Calculated properties

- α-aluminium oxide [R-3c, no. 167], Al-site vacancy, most favourable atomic arrangement for each defect charge: hybrid DFT (HSE06) (remark: the supercell may bias an open shell's anisotropy; not checked against measurements) change in defect formation energy at -1.5% volumetric strain under hydrostatic deformation, charge state -1, Fermi level at the VBM 108 meV, change in defect formation energy at +1.5% volumetric strain under hydrostatic deformation, charge state -1, Fermi level at the VBM -122 meV, change in defect formation energy at -2% biaxial strain in the (001) plane for charge state -1, with the Fermi level at the VBM -2 meV, change in defect formation energy at +2% biaxial strain in the (001) plane for charge state -1, with the Fermi level at the VBM -381 meV, ΔE_form (-1% strain, uniaxial stress ∥ [100], q = -1, EF at VBM, most stable orientation) -7 meV, ΔE_form (+1% strain, uniaxial stress ∥ [100], q = -1, EF at VBM, most stable orientation) -77 meV
- monoclinic HfO2 [P21/c], N on O's site next to interstitial Li, in its lowest form at each charge: hybrid DFT (HSE06) (remark: the pair may not be bound; the supercell may bias an open shell's anisotropy; not checked against measurements) change in defect formation energy at -1.5% volumetric strain under hydrostatic deformation, charge state +3, Fermi level at the VBM 87 meV, change in defect formation energy at +1.5% volumetric strain under hydrostatic deformation, charge state +3, Fermi level at the VBM -150 meV, change in defect formation energy at -2% biaxial strain in the (001) plane for charge state +3, with the Fermi level at the VBM 0 meV, change in defect formation energy at -1% strain under uniaxial stress along [100], charge state +3, Fermi level at the VBM -31 meV, change in defect formation energy at +1% strain under uniaxial stress along [100], charge state +3, Fermi level at the VBM 7 meV